Calculated properties

HSE12+SOC gives the ZrPtPdIn (110) surface (#216) (film 9.3 angstroms in thickness) a work function of 4.01 eV. DFT-HSE06 predicts that a neutral Al-on-In antisite in In3GaAl2N6 (R3) (24-atom cell, from the pure elements) has a formation energy of -3.39 eV. DFT-HSE06 gives a neutral Ba vacancy in BaPd4B (Pnma) (24-atom cell, from the pure elements) (remark: doubtful: it includes the strain energy of another functional's geometry) a formation energy of 3.52 eV. DFT-PBEsol gives the Zr2BN (001) surface (#63) (film 4.8 angstroms in thickness) a calculated band gap of 0.00 eV. DFT-PBEsol gives the (110) surface of ScInZnSe3 (Cmcm) (7.5 Å film) a surface energy of 0.46 J/m2. DFT-r2SCAN gives the MgRhPdZn (110) surface (#216) (film 4.3 angstroms in thickness) a mean distance to the nearest neighbour of 2.570 Å, a distance between the film's outermost nuclei of 2.724 Å and a shortest distance between two atoms of 2.526 Å. DFT-r2SCAN gives a substitutional lithium impurity at the bismuth site (Li_{Bi}) in MgBi2O6 (#136) (sublattice concentration 1/8) a net spin moment of the cell of 4 μB and a largest spin moment on one atom of 0.764 μB. vdW-DF3-opt1 gives the (010) surface of YNbN2 (Pnma) (8.1 Å film) (remark: doubtful: it includes the strain energy of another functional's geometry) a surface energy of 2.33 J/m2.